formula & space group & method & G [GPa] & Young's modulus [GPa] & Poisson's ratio & theoretical density [g/cm3] & K [GPa] & universal anisotropy factor AU \\
\hline
triclinic C28H22N2O18Sm2 & #2 & r2SCAN+rVV10 & 14.7 & 38.1 & 0.30 & 2.34 & 27.1 & 5.4 \\
orthorhombic BaZn2AlGe & #44 & r²SCAN & 40.3 & 97.7 & 0.21 & 5.60 & 56.2 & 0.39 \\
orthorhombic Ba2La2Se5 & #64 & r2SCAN+rVV10 & 25.5 & 65.7 & 0.29 & 5.79 & 52.2 & 0.68 \\
orthorhombic MgCuIn2 & #63 & r²SCAN & 27.6 & 72.8 & 0.32 & 6.56 & 66.7 & 0.96 \\